The band of the Si-H stretch of SiH bonded to four Si (one mode per cell) at the reacting site after the step Si2H6(g) → Si2H5* + H* (at an adatom and the nearest rest atom (bare Si and bare Si)) on clean Si(111)-2×2 with adatoms (cell area 1.5 nm²) was studied in rev-vdW-DF2 (remark: not checked against measurements; the product may have lower forms), where its infrared intensity I⊥ (per cell, field perpendicular to the surface plane) equals 45 km/mol. Within r²SCAN+rVV10, the band of the Hf-N stretch of N bonded to two C and Hf (mixed with the rock of CH3 bonded to C; skeletal bend at N bonded to two C and Hf; the highest in wavenumber of 3 such; one mode per cell) at the reacting site after the step O-H* + Hf(NEtMe)4 → O-Hf(NEtMe)3* + HNEtMe on hydroxylated α-cristobalite SiO2(101) (single silanols, 4.9 OH/nm²) (cell area 1.6 nm²) (remark: not checked against measurements; the product may have lower forms) is found to have an infrared intensity I⊥ (per cell, field perpendicular to the surface plane) of 2.2 km/mol. Within rev-vdW-DF2, the band of the bend of OH bonded to two Hf (the 3rd highest in wavenumber of 4 such; one mode per cell) at the reacting site after the step O-H* + Hf(OMe)4 → O-Hf(OMe)3* + MeOH on hydroxylated m-HfO2(-111) surface (OH coverage: 2.3 nm⁻² terminal, 2.3 nm⁻² bridging) (cell area 1.3 nm²) (remark: not checked against measurements; the product may have lower forms) is found to have an infrared intensity I⊥ (per cell, field perpendicular to the surface plane) of 14 km/mol. Within r²SCAN+rVV10, the band of the torsion of OH bonded to Si (mixed with the bend of NH bonded to two Si; 3 modes per cell) on β-Si3N4(0001) with surface densities of 6.0 nm⁻² for OH and 6.0 nm⁻² for NH (cell area 1.5 nm²) (remark: not checked against measurements; less sure, as it couples to atoms that were held) is found to have an infrared intensity I⊥ (per cell, field perpendicular to the surface plane) of 220 km/mol. Within DFT-PBEsol, the band of the bend of OH bonded to two Al and Mo (the 3rd highest in wavenumber of 4 such; one mode per cell) at the reacting site after the step O-H* + MoOCl4 → O-MoOCl3* + HCl on hydroxyl-terminated α-Al2O3(0001) (15.3 μ-OH/nm²) (cell area 1.4 nm²) (remark: not checked against measurements; the product may have lower forms; rough, from few k-points) is found to have an in-plane IR intensity per cell (x + y) of 310 km/mol. The band of the O-H stretch of OH bonded to Hf and In (one mode per cell) at the reacting site after the step O-H* + HfCl4 → O-HfCl3* + HCl on In2O3(111) (bixbyite, hydroxylated, 3.4 bridging OH/nm²) (cell area 1.8 nm²) was studied in rev-vdW-DF2 (remark: not checked against measurements; noisy force constants; the product may have lower forms), where its infrared intensity I⊥ (per cell, field perpendicular to the surface plane) equals 3.0 km/mol. Within DFT-PBEsol, the band of the C-H stretch of CH3 bonded to Ru and Si (the highest in wavenumber of 3 such; 2 modes per cell) at the reacting site before the step Cl* + SiMe3* → SiMe3Cl (earlier: SiMe3Cl dissociates at its bond to Cl) on pristine Ru(0001) (cell area 1.0 nm²) (remark: not checked against measurements) is found to have an infrared intensity I⊥ (per cell, field perpendicular to the surface plane) of 2.9 km/mol. Within r²SCAN+rVV10, the band of the antisymmetric N-H stretch of weakly hydrogen-bonded NH2 bonded to Al (6 modes per cell) at the reacting site before the step N-H* + HfCl4 → N-HfCl3* + HCl on NH2/H-terminated AlN(10-10) (one NH2 on each surface Al, one H on each surface N) (cell area 0.9 nm²) (remark: not checked against measurements) is found to have an infrared intensity I⊥ (per cell, field perpendicular to the surface plane) of 2.0 km/mol.